- B₅H₁₁ (space group P2₁/c, #14): HSE06 calculated Eg 5.8 eV
- La₃RuPd (space group P1̄, #2): r2SCAN La–Ru nearest-neighbor distance 2.57 Å, nearest-neighbour spacing d(Pd–Pd) 2.84 Å
- VNiZn2 (space group P4/mmm): r2SCAN formation enthalpy -0.2 eV atom⁻¹
- PbBe₂(PO₄)₂ (space group P2₁/c, #14): r2SCAN stiffness coefficient c44 52.8 GPa, stiffness coefficient c55 48.5 GPa, stiffness coefficient c66 57.3 GPa, stiffness coefficient c15 -2.8 GPa, stiffness coefficient c25 -3.9 GPa, stiffness coefficient c35 5.3 GPa
- Ta₃W₂Cr (space group Cmmm, #65): r2SCAN modulus of elasticity in shear 79.6 GPa, Young's modulus E 212 GPa, negative ratio of transverse to axial strain 0.33, density 16.4 g/cc, hydrostatic bulk modulus 206 GPa, Ranganathan–Ostoja-Starzewski anisotropy index 0.21
- Pd₄Cu₃Sb (space group Pmma, #51): r2SCAN Drude plasma frequency 4.47 eV, rms band velocity at the Fermi level 5.84 ×10⁵ m/s, electrical resistivity times electron MFP 15.3 ×10⁻¹⁶ Ω m², minimum plasma energy ħω_p 4.17 eV, max. plasma freq. 4.88 eV, product of resistivity and electron mean free path along the most favourable axis 12.5 ×10⁻¹⁶ Ω m²
- Cs₅I₄F (space group I4, #79): r2SCAN+rVV10 Cs–F nearest-neighbor distance 2.83 Å, Cs–I nearest-neighbor distance 3.69 Å
- Y7Te (space group Cmcm): r2SCAN mean atoms-in-molecules (AIM) charge on Y 0.26 e, mean atoms-in-molecules (AIM) charge on Te -1.80 e
- LaZnGeBr (space group R3̄m, #166): r2SCAN+rVV10 energy above the ground-state hull 53 meV atom⁻¹, cohesive energy 4.02 eV atom⁻¹, density 5.56 g/cc
- Ag₃RuCl₈ (space group R3̄m, #166): r2SCAN+rVV10 largest local spin moment inside an integration sphere 1.22 μB
- Sc₃CBi (space group Pm3̄m, #221): r2SCAN free-carrier plasma energy without interband screening 4.18 eV, lowest plasmon energy 14.16 eV, total solar absorptance of an opaque surface 53 %, T_lum (film thickness 10 nm) 45 %, average imaginary part of the interband relative permittivity (800–2500 nm) 19
- BaSrAuSi₃ (space group Fmmm, #69): r2SCAN stiffness coefficient c11 163 GPa, stiffness coefficient c12 25.2 GPa, stiffness coefficient c13 35.3 GPa, stiffness coefficient c22 101 GPa, stiffness coefficient c23 29.6 GPa, stiffness coefficient c33 160 GPa
- Rb₂AcScS₄ (space group P2/m, #10): r2SCAN+rVV10 S 3p electron count per atom (filled states) 4.9, band center ε_3p − E_VBM of occupied S states -1.35 eV
- ScNi₆Zn₆ (space group Immm, #71): r2SCAN Ni–Zn nearest-neighbor distance 2.41 Å, nearest-neighbour spacing d(Ni–Ni) 2.43 Å, Sc–Zn nearest-neighbor distance 2.73 Å
- La₂CoRhGe₄ (space group Amm2, #38): r2SCAN stiffness coefficient c44 54.6 GPa, stiffness coefficient c55 57.8 GPa, stiffness coefficient c66 37.5 GPa
- Ca₂Ti₇O₁₆ (space group R3̄, #148): r2SCAN basal-plane hole effective mass 2.7 m0, c-axis hole effective mass 16 m0